{"formula": "two-dimensional WSe2 monolayer", "case": "one impact of a neutral 25 eV Kr atom, incident along the normal, aimed at a point 0.1 Å from the highest W atom, on a line that passes 1.84 Å from Se at the top and 1.87 Å from Se at the top, slab at 0 K", "xc": "r2SCAN molecular dynamics", "remark": "not checked against measurements; a longer run might end differently; one trajectory, not a mean", "number of ruptured substrate bonds in the final configuration": 0.00}
{"formula": "hydroxylated monoclinic HfO2(-111), with 2.3 terminal OH and 2.3 bridging OH per nm², after 4.6 exchanges per nm² of OH for Cl", "case": "one impact of a neutral 25 eV Ar atom, incident along the normal, on a line that passes 0.71 Å from Cl 1.5 Å above the top and 0.86 Å from Hf 0.8 Å below the top, slab at 0 K", "xc": "r2SCAN molecular dynamics", "remark": "not checked against measurements; an atom too slow to escape was removed all the same; one trajectory, not a mean", "number of the slab's original bonds that stay broken between surviving atoms after relaxing": 0.00}